Computed values

1. Cr2AsTe6 (P-31m): SCAN+rVV10 (remark: doubtful: it includes the strain energy of another functional's geometry) formation energy per atom -0.18 eV atom⁻¹